With scalar-relativistic ωB97M-V, we obtain for a two-atom system of uncharged Ga and Hf in free space (lowest state found, impact parameter b = 0, vs. Ecm) (remark: not checked against measurements; lacks spin-orbit coupling, which matters here) a classical turning point at 1 eV of 2.033 Å, a classical turning point at 3 eV of 1.894 Å, a classical turning point at 10 eV of 1.649 Å, a classical turning point at 30 eV of 1.392 Å and a classical turning point at 100 eV of 1.114 Å. With scalar-relativistic PBE0, we obtain for a two-atom system of uncharged Kr and Lu in free space (lowest state found, impact parameter b = 0, vs. Ecm) (remark: not checked against measurements) a classical turning point at 1000 eV of 0.678 Å and a classical turning point at 3000 eV of 0.501 Å. Calculations on a two-atom system of uncharged Sr and I in free space (lowest state found, impact parameter b = 0, vs. Ecm) with scalar-relativistic ωB97M-V (remark: not checked against measurements) yield a classical turning point at 1 eV of 2.236 Å, a classical turning point at 3 eV of 2.132 Å, a classical turning point at 10 eV of 1.915 Å, a classical turning point at 30 eV of 1.625 Å, a classical turning point at 100 eV of 1.267 Å and a classical turning point at 300 eV of 0.965 Å. Calculations on a two-atom system of uncharged N and Cl in free space (lowest state found, impact parameter b = 0, vs. Ecm) with scalar-relativistic CCSD(T) (remark: not checked against measurements) yield a classical turning point at 1 eV of 1.252 Å, a classical turning point at 3 eV of 1.196 Å, a classical turning point at 10 eV of 1.081 Å, a classical turning point at 30 eV of 0.932 Å, a classical turning point at 100 eV of 0.736 Å and a classical turning point at 300 eV of 0.520 Å. With scalar-relativistic ωB97M-V, we obtain for a two-atom system of uncharged Se and Zr in free space (lowest state found, impact parameter b = 0, vs. Ecm) (remark: not checked against measurements) a classical turning point at 1000 eV of 0.623 Å and a classical turning point at 3000 eV of 0.4445 Å. With scalar-relativistic CCSD(T), we obtain for an isolated pair of neutral Cl and Re atoms (lowest electronic state found, head-on collision, by centre-of-mass energy) (remark: not checked against measurements; lacks spin-orbit coupling, which matters here) a classical turning point at 1 eV of 1.745 Å, a classical turning point at 3 eV of 1.676 Å, a classical turning point at 10 eV of 1.530 Å, a classical turning point at 30 eV of 1.320 Å and a classical turning point at 100 eV of 1.061 Å. With scalar-relativistic MP2, we obtain for a two-atom system of uncharged N and La in free space (lowest state found, impact parameter b = 0, vs. Ecm) (remark: not checked against measurements) a classical turning point at 1 eV of 1.375 Å, a classical turning point at 3 eV of 1.339 Å, a classical turning point at 10 eV of 1.248 Å, a classical turning point at 30 eV of 1.109 Å, a classical turning point at 100 eV of 0.903 Å and a classical turning point at 300 eV of 0.677 Å. Calculations on a two-atom system of uncharged C and Cu in free space (lowest state found, impact parameter b = 0, vs. Ecm) with scalar-relativistic r²SCAN (remark: not checked against measurements) yield a classical turning point at 1000 eV of 0.3472 Å and a classical turning point at 3000 eV of 0.2144 Å. Calculations on a two-atom system of uncharged Cd and Pt in free space (lowest state found, impact parameter b = 0, vs. Ecm) with scalar-relativistic ωB97M-V (remark: not checked against measurements; lacks spin-orbit coupling, which matters here) yield a classical turning point at 1 eV of 2.051 Å, a classical turning point at 3 eV of 1.940 Å, a classical turning point at 10 eV of 1.750 Å, a classical turning point at 30 eV of 1.525 Å and a classical turning point at 100 eV of 1.248 Å. Calculations on an isolated pair of neutral Cs and Pt atoms (lowest electronic state found, head-on collision, by centre-of-mass energy) with scalar-relativistic MP2 (remark: not checked against measurements; less sure, as one determinant describes the pair poorly) yield a classical turning point at 1000 eV of 0.776 Å. Calculations on a two-atom system of uncharged Si and P in free space (lowest state found, impact parameter b = 0, vs. Ecm) with scalar-relativistic Hartree-Fock (remark: not checked against measurements) yield a classical turning point at 1 eV of 1.665 Å, a classical turning point at 3 eV of 1.577 Å, a classical turning point at 10 eV of 1.403 Å, a classical turning point at 30 eV of 1.175 Å, a classical turning point at 100 eV of 0.862 Å and a classical turning point at 300 eV of 0.617 Å. Calculations on a two-atom system of uncharged Se and Tl in free space (lowest state found, impact parameter b = 0, vs. Ecm) with scalar-relativistic ωB97M-V (remark: not checked against measurements) yield a classical turning point at 300 eV of 0.947 Å, a classical turning point at 1000 eV of 0.702 Å and a classical turning point at 3000 eV of 0.514 Å. Calculations on an isolated pair of neutral Be and In atoms (lowest electronic state found, head-on collision, by centre-of-mass energy) with scalar-relativistic ωB97M-V (remark: not checked against measurements) yield a classical turning point at 1 eV of 1.946 Å, a classical turning point at 3 eV of 1.722 Å, a classical turning point at 10 eV of 1.385 Å, a classical turning point at 30 eV of 1.080 Å, a classical turning point at 100 eV of 0.798 Å and a classical turning point at 300 eV of 0.577 Å. Calculations on an isolated pair of neutral Sn and Tl atoms (lowest electronic state found, head-on collision, by centre-of-mass energy) with scalar-relativistic ωB97M-V (remark: not checked against measurements; lacks spin-orbit coupling, which matters here) yield a classical turning point at 1 eV of 2.184 Å, a classical turning point at 3 eV of 2.045 Å, a classical turning point at 10 eV of 1.814 Å, a classical turning point at 30 eV of 1.566 Å and a classical turning point at 100 eV of 1.286 Å. With scalar-relativistic r²SCAN, we obtain for an isolated pair of neutral H and C atoms (lowest electronic state found, head-on collision, by centre-of-mass energy) (remark: not checked against measurements) a classical turning point at 1000 eV of 0.0628 Å. With scalar-relativistic Hartree-Fock, we obtain for a two-atom system of uncharged K and Ag in free space (lowest state found, impact parameter b = 0, vs. Ecm) (remark: not checked against measurements) a classical turning point at 1000 eV of 0.587 Å and a classical turning point at 3000 eV of 0.3984 Å. With scalar-relativistic MP2, we obtain for a two-atom system of uncharged Mo and Sb in free space (lowest state found, impact parameter b = 0, vs. Ecm) (remark: not checked against measurements; less sure, as one determinant describes the pair poorly) a classical turning point at 10 eV of 1.755 Å and a classical turning point at 30 eV of 1.520 Å. With scalar-relativistic r²SCAN, we obtain for an isolated pair of neutral Ga and Ge atoms (lowest electronic state found, head-on collision, by centre-of-mass energy) (remark: not checked against measurements) a classical turning point at 1000 eV of 0.575 Å and a classical turning point at 3000 eV of 0.4003 Å. Calculations on a two-atom system of uncharged F and As in free space (lowest state found, impact parameter b = 0, vs. Ecm) with scalar-relativistic PBE0 (remark: not checked against measurements) yield a classical turning point at 1 eV of 1.331 Å, a classical turning point at 3 eV of 1.285 Å, a classical turning point at 10 eV of 1.181 Å, a classical turning point at 30 eV of 1.035 Å, a classical turning point at 100 eV of 0.836 Å and a classical turning point at 300 eV of 0.626 Å. With scalar-relativistic LDA, we obtain for an isolated pair of neutral Ne and Al atoms (lowest electronic state found, head-on collision, by centre-of-mass energy) (remark: not checked against measurements) a classical turning point at 1000 eV of 0.3336 Å and a classical turning point at 3000 eV of 0.2018 Å. With scalar-relativistic ωB97M-V, we obtain for a two-atom system of uncharged H and Mo in free space (lowest state found, impact parameter b = 0, vs. Ecm) (remark: not checked against measurements) a classical turning point at 1 eV of 1.196 Å, a classical turning point at 3 eV of 1.110 Å, a classical turning point at 10 eV of 0.940 Å, a classical turning point at 30 eV of 0.738 Å, a classical turning point at 100 eV of 0.519 Å and a classical turning point at 300 eV of 0.3382 Å. With scalar-relativistic r²SCAN, we obtain for a two-atom system of uncharged Cu and Ba in free space (lowest state found, impact parameter b = 0, vs. Ecm) (remark: not checked against measurements) a classical turning point at 1 eV of 1.957 Å, a classical turning point at 3 eV of 1.821 Å, a classical turning point at 10 eV of 1.602 Å, a classical turning point at 30 eV of 1.366 Å, a classical turning point at 100 eV of 1.097 Å and a classical turning point at 300 eV of 0.873 Å. Calculations on a two-atom system of uncharged Mo and Au in free space (lowest state found, impact parameter b = 0, vs. Ecm) with scalar-relativistic r²SCAN (remark: not checked against measurements) yield a classical turning point at 1000 eV of 0.733 Å and a classical turning point at 3000 eV of 0.536 Å. With scalar-relativistic PBE0, we obtain for a two-atom system of uncharged P and Ag in free space (lowest state found, impact parameter b = 0, vs. Ecm) (remark: not checked against measurements) a classical turning point at 1000 eV of 0.545 Å and a classical turning point at 3000 eV of 0.3721 Å.